Simulation summary

crystal & case & theory & remark & result \\
\hline
AlH* + * → Al* + H* on Rh(111), with * a surface site & - & harmonic transition-state theory on r²SCAN+rVV10//rev-vdW-DF2 & the same calculation in rev-vdW-DF2 missed its lab check on barriers; an earlier saddle may be higher; the slab's lower magnetic state isn't used & log10 of the forward rate constant in s⁻¹ at 200 °C 12.4; log10 of the forward rate constant in s⁻¹ at 300 °C 12.5; log10 of the forward rate constant in s⁻¹ at 400 °C 12.6; base-10 logarithm of the per-site reverse rate constant in s⁻¹ at 300 °C and unit coverages 10.9 \\
the reaction cyclo[C(CH2CH3)CH2CH2CH2CH2]* → cyclo[C(CH2CH3)CH2CH2CH2CH]* + H* on Al/Ir-terminated IrAl(110) & - & harmonic transition-state theory on r²SCAN+rVV10//rev-vdW-DF2 & the same calculation in rev-vdW-DF2 missed its lab check on barriers & log10 of the forward rate constant in s⁻¹ at 200 °C 9.0; log10 of the forward rate constant in s⁻¹ at 300 °C 9.7; log10 of the forward rate constant in s⁻¹ at 400 °C 10.2; base-10 logarithm of the per-site reverse rate constant in s⁻¹ at 300 °C and unit coverages 0.0 \\
SiI2N(C(CH3)(NCH(CH3)2))(CH(CH3)2)* decomposition to SiI2* and iPr-amd* on CoSi(100) with Co/Si termination & iPr-amd: N,N'-diisopropylacetamidinate & harmonic transition-state theory on rev-vdW-DF2 & this method missed its lab check on barriers; the barrier may be too low, as DFT didn't follow the whole path & log10 of the forward rate constant in s⁻¹ at 200 °C 9.6; log10 of the forward rate constant in s⁻¹ at 300 °C 10.2; log10 of the forward rate constant in s⁻¹ at 400 °C 10.7; base-10 logarithm of the per-site reverse rate constant in s⁻¹ at 300 °C and unit coverages -1.1 \\
the reaction AlHCl* → AlH* + Cl* on Al-terminated RuAl(100) & - & harmonic transition-state theory on optB88-vdW//rev-vdW-DF2 & the same calculation in rev-vdW-DF2 missed its lab check on barriers & log10 of the forward rate constant in s⁻¹ at 200 °C 7.8; log10 of the forward rate constant in s⁻¹ at 300 °C 8.7; log10 of the forward rate constant in s⁻¹ at 400 °C 9.3; base-10 logarithm of the per-site reverse rate constant in s⁻¹ at 300 °C and unit coverages 9.2 \\
SiF2I2_ads → SiF2I_ads + I_ads on silicon-terminated CoSi2(111) & - & harmonic transition-state theory on r²SCAN+rVV10//rev-vdW-DF2 & the same calculation in rev-vdW-DF2 missed its lab check on barriers & log10 of the forward rate constant in s⁻¹ at 200 °C 9.1; log10 of the forward rate constant in s⁻¹ at 300 °C 9.7; log10 of the forward rate constant in s⁻¹ at 400 °C 10.2; base-10 logarithm of the per-site reverse rate constant in s⁻¹ at 300 °C and unit coverages -4.4; log10 of the fraction of gas-phase collisions with the surface that lead to reaction at 300 °C -3.4 \\
HF(a) → F(a) + H(a) on the Si-terminated (111) face of the C54 polymorph of TiSi2 & - & harmonic transition-state theory on r²SCAN+rVV10//rev-vdW-DF2 & the same calculation in rev-vdW-DF2 missed its lab check on barriers & log10 of the forward rate constant in s⁻¹ at 200 °C 9.7; log10 of the forward rate constant in s⁻¹ at 300 °C 9.9; log10 of the forward rate constant in s⁻¹ at 400 °C 10.1; base-10 logarithm of the per-site reverse rate constant in s⁻¹ at 300 °C and unit coverages 0.0; log10 of the fraction of gas-phase collisions with the surface that lead to reaction at 300 °C -2.0 \\
the reaction Ta(NH2)Br5* → Ta(NH2)Br4* + Br* on N-terminated ε-TaN(10-11) & - & harmonic transition-state theory on r²SCAN+rVV10//rev-vdW-DF2 & the same calculation in rev-vdW-DF2 missed its lab check on barriers; no saddle, as the path falls straight to the products; a reactant or product has no intact minimum; further bonds break past the saddle & log10 of the forward rate constant in s⁻¹ at 200 °C 12.2; log10 of the forward rate constant in s⁻¹ at 300 °C 12.2; log10 of the forward rate constant in s⁻¹ at 400 °C 12.2 \\
reaction RuO(tmm)* → Ru(tmm)* + O* on Ru(10-11) & tmm: trimethylenemethane & harmonic transition-state theory on r²SCAN+rVV10//rev-vdW-DF2 & the same calculation in rev-vdW-DF2 missed its lab check on barriers & log10 of the forward rate constant in s⁻¹ at 200 °C 6.9; log10 of the forward rate constant in s⁻¹ at 300 °C 7.9; log10 of the forward rate constant in s⁻¹ at 400 °C 8.6; base-10 logarithm of the per-site reverse rate constant in s⁻¹ at 300 °C and unit coverages 6.7 \\